* monoclinic Ni2Ge3O8 (C2/m, monoclinic): r²SCAN+U formation energy -1.66 eV atom⁻¹
* hexagonal barium niobium oxide (Ba5Nb3O13) (P6_3/m, hexagonal): HSE06, on the structure from r²SCAN, of the electrons alone, at long wavelengths birefringence Δn 0.012, n 1.757